Crystal  System  Method  Remark  Result
amorphous InGaZnO4 (cooled at 270 K/ps)  Zn atom (bonded to 4 O; 2.58 Å from the defect) at interstitial H (charge -1; as a hydroxyl; nearest metals Ga at 2.5 Å, Zn at 2.6 Å, Zn at 2.7 Å, In at 2.7 Å and Zn at 2.8 Å)  r2SCAN  such values missed their lab check; a learned potential made the glass; it may ionize in a larger cell; metals trap two of the electrons, and in HSE06 such forms are almost never as stable as charge +1; includes a lasting rearrangement of the glass  quadrupole coupling C_Q of ⁶⁷Zn -22.5 MHz; field-gradient asymmetry η 0.27
non-crystalline In–Ga–Zn oxide with [In]:[Ga]:[Zn] = 3:1:2  Zn atom (bonded to 5 O at 2.00 to 2.17 Å), defect-free, melt-quenched sample 3  HSE06 on r2SCAN geometries  such values missed their lab check; a learned potential made the glass; the sign means little, as η is near 1  quadrupole coupling C_Q of ⁶⁷Zn -17.1 MHz
non-crystalline In–Ga–Zn oxide with [In]:[Ga]:[Zn] = 1:3:2  Zn atom (bonded to 4 O at 1.94 to 2.10 Å), defect-free, melt-quenched sample 4  r2SCAN with semicore states  such values missed their lab check; a learned potential made the glass  quadrupole coupling C_Q of ⁶⁷Zn 17.4 MHz
non-crystalline In–Ga–Zn oxide with [In]:[Ga]:[Zn] = 1:2:1  Zn atom (bonded to 4 O; 3.59 Å from the defect) at an O vacancy holding one H (charge +1; as H on metal; the missing O was bonded to 3 Ga; nearest metals Ga at 1.9 Å, Ga at 2.3 Å, Ga at 2.3 Å, Zn at 2.5 Å and Ga at 3.4 Å)  LAK on r2SCAN geometries  such values missed their lab check; a learned potential made the glass  quadrupole coupling C_Q of ⁶⁷Zn 33.6 MHz
non-crystalline In–Ga–Zn oxide with [In]:[Ga]:[Zn] = 1:1:4  Zn atom (bonded to 5 O; 3.64 Å from the defect) at an O vacancy holding one H (charge -1; as H on metal; the missing O was bonded to 4 Zn; nearest metals Zn at 1.9 Å, Zn at 2.1 Å, Zn at 2.1 Å, Zn at 2.8 Å and Zn at 3.0 Å)  HSE06 on r2SCAN geometries  such values missed their lab check; a learned potential made the glass; it may ionize in a larger cell; metals trap two of the electrons, and in HSE06 such forms are almost never as stable as charge +1  quadrupole coupling C_Q of ⁶⁷Zn -14.5 MHz
non-crystalline In–Ga–Zn oxide with [In]:[Ga]:[Zn] = 5:1:6  Zn atom (bonded to 4 O; 3.16 Å from the defect) at an O vacancy holding one H (charge -1; as H on metal; the missing O was bonded to 1 In, 1 Ga and 1 Zn; nearest metals Ga at 1.6 Å, In at 2.2 Å, Zn at 2.9 Å, In at 3.3 Å and In at 3.5 Å)  r2SCAN  such values missed their lab check; a learned potential made the glass; it may ionize in a larger cell; metals trap two of the electrons, and in HSE06 such forms are almost never as stable as charge +1; the sign means little, as η is near 1  quadrupole coupling C_Q of ⁶⁷Zn 10.7 MHz; field-gradient asymmetry η 0.92
amorphous In-Ga-Zn oxide (In:Ga:Zn = 2:1:2)  Zn atom (bonded to 4 O at 1.93 to 2.05 Å), defect-free, quenched sample 1  r2SCAN with semicore states  such values missed their lab check; a learned potential made the glass  quadrupole coupling C_Q of ⁶⁷Zn -20.9 MHz
amorphous In-Zn oxide (In:Zn = 1:5)  Zn atom (bonded to 4 O; 3.07 Å from the defect) at interstitial H (charge -1; as a hydroxyl; nearest metals Zn at 2.3 Å, Zn at 2.3 Å, Zn at 2.6 Å, Zn at 2.7 Å and Zn at 2.9 Å)  LAK on r2SCAN geometries  such values missed their lab check; a learned potential made the glass; it may ionize in a larger cell; metals trap two of the electrons, and in HSE06 such forms are almost never as stable as charge +1  quadrupole coupling C_Q of ⁶⁷Zn 21.7 MHz
amorphous In-Ga-Zn oxide (In:Ga:Zn = 1:4:1)  Zn atom (neighbours O at 1.91, 1.99 and 2.03 Å; H at 1.72 Å; nearest metal Ga at 3.12 Å; 1.72 Å from the defect) at an O vacancy holding one H (charge +1; as H on metal; the missing O was bonded to 1 In and 2 Ga; nearest metals Zn at 2.0 Å, In at 2.3 Å, Ga at 2.7 Å, Ga at 3.1 Å and Ga at 3.4 Å)  HSE06 on r2SCAN geometries  such values missed their lab check; a learned potential made the glass; includes a lasting rearrangement of the glass; the sign means little, as η is near 1  quadrupole coupling C_Q of ⁶⁷Zn -16.0 MHz; field-gradient asymmetry η 0.91
amorphous oxide of In and Zn in the atomic ratio 1:3  Zn atom (bonded to 4 O; 3.85 Å from the defect) at an O vacancy (charge +2; the missing O was bonded to 1 In and 3 Zn; nearest metals Zn at 2.0 Å, Zn at 2.3 Å, In at 2.6 Å, Zn at 2.7 Å and Zn at 3.3 Å)  r2SCAN  such values missed their lab check; a learned potential made the glass; the sign means little, as η is near 1  quadrupole coupling C_Q of ⁶⁷Zn 15.4 MHz; field-gradient asymmetry η 0.95
non-crystalline In–Ga–Zn oxide with [In]:[Ga]:[Zn] = 1:1:2  Zn atom (bonded to 4 O; 3.07 Å from the defect) at interstitial H (charge -1; as H on metal; nearest metals Zn at 1.7 Å, In at 2.0 Å, Zn at 2.5 Å, Ga at 3.1 Å and Zn at 3.1 Å)  HSE06 on r2SCAN geometries  such values missed their lab check; a learned potential made the glass; usually not the lowest form at this charge  quadrupole coupling C_Q of ⁶⁷Zn 26.1 MHz
amorphous Ga-Zn oxide (Ga:Zn = 1:5)  Zn atom (bonded to 4 O; 3.82 Å from the defect) at interstitial H (charge -1; as a hydroxyl; nearest metals Zn at 2.5 Å, Zn at 2.6 Å, Zn at 2.7 Å, Zn at 3.0 Å and Zn at 3.0 Å)  r2SCAN  such values missed their lab check; a learned potential made the glass; it may ionize in a larger cell; metals trap two of the electrons, and in HSE06 such forms are almost never as stable as charge +1  quadrupole coupling C_Q of ⁶⁷Zn 29.5 MHz; field-gradient asymmetry η 0.34
non-crystalline In–Ga–Zn oxide with [In]:[Ga]:[Zn] = 2:2:1  Zn atom (bonded to 4 O at 1.91 to 2.03 Å), defect-free, melt-quenched sample 4  r2SCAN with semicore states  such values missed their lab check; a learned potential made the glass  quadrupole coupling C_Q of ⁶⁷Zn -21.6 MHz
non-crystalline In–Ga–Zn oxide with [In]:[Ga]:[Zn] = 1:3:6  Zn atom (bonded to 5 O; 3.78 Å from the defect) at an O vacancy (charge 0; the missing O was bonded to 1 In, 1 Ga and 2 Zn; nearest metals Ga at 1.7 Å, Zn at 1.7 Å, Zn at 1.9 Å, In at 2.8 Å and Ga at 3.5 Å)  LAK on r2SCAN geometries  such values missed their lab check; a learned potential made the glass  quadrupole coupling C_Q of ⁶⁷Zn 14.3 MHz
amorphous In-Ga-Zn oxide (In:Ga:Zn = 3:1:1)  Zn atom (bonded to 5 O; 2.06 Å from the defect) at an O vacancy holding one H (charge -1; as H on metal; the missing O was bonded to 2 In and 2 Zn; nearest metals Ga at 1.6 Å, In at 1.6 Å, Zn at 2.1 Å, Ga at 3.2 Å and Zn at 3.4 Å)  HSE06 on r2SCAN geometries  such values missed their lab check; a learned potential made the glass; it may ionize in a larger cell; metals trap two of the electrons, and in HSE06 such forms are almost never as stable as charge +1  quadrupole coupling C_Q of ⁶⁷Zn -37.2 MHz
non-crystalline In–Ga–Zn oxide with [In]:[Ga]:[Zn] = 4:2:3  Zn atom (bonded to 4 O; 2.33 Å from the defect) at an O vacancy holding one H (charge -1; as H on metal; the missing O was bonded to 1 In, 1 Ga and 2 Zn; nearest metals In at 1.4 Å, In at 2.1 Å, In at 2.1 Å, Zn at 3.0 Å and Ga at 3.4 Å)  HSE06 on r2SCAN geometries  such values missed their lab check; a learned potential made the glass; metals trap two of the electrons, and in HSE06 such forms are almost never as stable as charge +1  quadrupole coupling C_Q of ⁶⁷Zn 32.1 MHz
amorphous oxide of In and Zn in the atomic ratio 2:1  Zn atom (bonded to 4 O; 3.89 Å from the defect) at an O vacancy holding one H (charge +1; as H on metal; the missing O was bonded to 3 In and 1 Zn; nearest metals Zn at 1.8 Å, In at 2.1 Å, In at 2.3 Å, In at 2.6 Å and In at 3.4 Å)  r2SCAN  such values missed their lab check; a learned potential made the glass  quadrupole coupling C_Q of ⁶⁷Zn -17.4 MHz; field-gradient asymmetry η 0.31
amorphous Ga-Zn oxide (Ga:Zn = 2:1)  Zn atom (bonded to 4 O at 1.91 to 2.12 Å), defect-free, quenched sample 1  HSE06 on r2SCAN geometries  such values missed their lab check; a learned potential made the glass  quadrupole coupling C_Q of ⁶⁷Zn 24.7 MHz
non-crystalline In–Ga–Zn oxide with [In]:[Ga]:[Zn] = 2:1:1  Zn atom (bonded to 4 O; to 3 O without the defect; 3.13 Å from the defect) at an O vacancy holding two H (charge 0; as two H on metals; the missing O was bonded to 3 In and 1 Zn; nearest metals In at 2.0 Å, In at 2.2 Å, In at 2.3 Å, Zn at 3.1 Å and Ga at 3.6 Å)  r2SCAN  such values missed their lab check; a learned potential made the glass; the sign means little, as η is near 1  quadrupole coupling C_Q of ⁶⁷Zn 19.5 MHz; field-gradient asymmetry η 0.94
amorphous oxide of In and Zn in the atomic ratio 1:1  Zn atom (bonded to 4 O at 1.91 to 2.03 Å) (the 2nd highest in coupling of 3 such), defect-free, melt-quenched sample 1  LAK on r2SCAN geometries  such values missed their lab check; a learned potential made the glass  quadrupole coupling C_Q of ⁶⁷Zn 11.5 MHz